First-principles data

[PET-OMat-S (machine-learned potential)] monoclinic Zr3Pt2Si4 (zirconium platinum silicide) (space group C2/m): cell volume per atom = 16.9 Å³ per atom